Calculated properties

* CaK2H3F (space group Immm): DFT (r2SCAN) (remark: without LO-TO splitting) highest Γ-point phonon frequency 1283 cm^-1